Simulation summary

According to r2SCAN+rVV10, hexagonal UCsS3 (space group P6_3/mmc) has a net magnetic moment μ of 0.00 Bohr magnetons per atom.
At the r2SCAN+rVV10 level, C12H9ClN2O4S (space group Cc) shows a ΔE_hull of 394 meV atom⁻¹, a crystal binding energy relative to isolated atoms of 4.95 eV per atom and a crystal density of 1.70 g/cc.
According to r2SCAN, monoclinic In4Zn2Sc3 (space group C2/m) has a (ρλ)_max (worst transport axis) of 19.5 ×10⁻¹⁶ Ω m².
At the r2SCAN+rVV10 level, monoclinic Y2LaCs3Se6 (space group C2/m) shows a me* (4° from c*) of 0.59 mₑ and an effective electron mass m*e (⊥ to that direction) of 0.49 mₑ.